We ran PBEsol on LaScW2Fe2 (Pmna) (2 + 2 superlattice) and found that its mean distance from La to its 16 nearest neighbours is 3.144 Å.